Calculated properties

formula, symmetry, functional, shear modulus [GPa], Young's modulus [GPa], Poisson ratio, density [g/cm³], hydrostatic bulk modulus [GPa], universal anisotropy index
Sc2RhAu, P4/mmm, r²SCAN, 36.8, 101, 0.37, 9.00, 131, 0.52